compound & system & theory & remark & quadrupole coupling C_Q of ⁷¹Ga [MHz] & field-gradient asymmetry η \\
\hline
non-crystalline InGaZnO$_4$ & Ga atom (bonded to 4 O; 3.01 Å from the defect) at an O vacancy (charge +2; the missing O was bonded to 2 Ga and 1 Zn; nearest metals Ga at 2.3 Å, Zn at 2.6 Å, Ga at 3.0 Å, Ga at 3.4 Å and Zn at 3.4 Å) & r²SCAN & such values missed their lab check; a learned potential made the glass; the sign means little, as η is near 1 & 15.8 & 0.93 \\